Simulation summary

We ran ωB97M-V//r²SCAN+rVV10 on the reaction Ga(PEt3)* + 3 F* → Ga vacancy + GaF3(PEt3)(g) at a top Ga atom (originally bonded to 3 F and 2 O) on fluorinated beta-Ga2O3(010), 11.6 F/nm² (lateral cell area of 1.37 nm²) (remark: not checked against measurements; the surface is metastable, as it has a lower form) and found that its ΔE_des of the etch product is 5.62 eV. When the reaction ZnCl2(DME)* + 2 H* (on O) → Zn vacancy holding 2 H + ZnCl2(DME)(g) (DME = 1,2-dimethoxyethane) at a top Zn atom (originally bonded to 3 O) on bare (10-10) surface of wurtzite ZnO (lateral cell area of 1.34 nm²) is calculated with HSE06-D3(BJ)//r²SCAN+rVV10 (remark: not checked against measurements; a state may be metastable), the ΔE_des of the etch product is 3.29 eV. We ran HSE06-D3(BJ)//r²SCAN+rVV10 on the reaction HfH* + 3 F* → Hf vacancy + HfHF3(g) at a top Hf atom (originally bonded to already come out onto the surface, 6.3 Å from its site, and has 6 F) on fluorinated monoclinic HfO2(-111), with 18.3 F per nm² (in a rebuilt form of the surface, 1.31 nm² cell) (remark: not checked against measurements; the surface has many rebuilt forms, and lower ones may exist; the surface is metastable, as it has a lower form) and found that its ΔE_des of the etch product is 2.51 eV. We ran HSE06-D3(BJ)//r²SCAN+rVV10 on the reaction Zr(NMe2)* + 3 F* → Zr vacancy + ZrF3(NMe2)(g) at a top Zr atom (originally bonded to 6 F) on β-ZrF4(100) slab (lateral cell area of 1.54 nm²) (remark: not checked against measurements) and found that its ΔE_des of the etch product is 3.60 eV. We ran HSE06-D3(BJ)//r²SCAN+rVV10 on the reaction AlI2* + F* → Al vacancy + AlFI2(g) at a top Al atom (originally bonded to 5 F) on α-AlF3(01-12) (CN = 5 site) (lateral cell area of 1.92 nm²) (remark: not checked against measurements; a state may be metastable) and found that its ΔE_des of the etch product is 3.75 eV. When the reaction Al(C2H5)* + 2 F* → Al vacancy + AlF2(C2H5)(g) at a top Al atom (originally bonded to 3 O and 3 F) on fluorinated α-Al2O3(0001), with 15.3 F per nm² (1.37 nm² cell) is calculated with RPBE//r²SCAN+rVV10 (remark: not checked against measurements), the ΔE_des of the etch product is 0.74 eV. When the reaction Ni(CO)* + 2 Cl* → Ni vacancy + NiCl2(CO)(g) at a top Ni atom (originally bonded to 5 Cl) on (10-14) NiCl2 surface (lateral cell area of 1.44 nm²) is calculated with r²SCAN+rVV10 (remark: not checked against measurements; another spin state is close in energy), the ΔE_des of the etch product is 3.30 eV. We ran ωB97M-V//r²SCAN+rVV10 on the reaction ScCl* + 2 F* → Sc vacancy + ScF2Cl(g) at a top Sc atom (originally bonded to 6 F) on ScF3 (100) facet at its site of sixfold coordination (lateral cell area of 1.62 nm²) (remark: not checked against measurements; includes a rearrangement of the surface; the vacancy's form may be peculiar to r2SCAN+rVV10) and found that its ΔE_des of the etch product is 4.71 eV.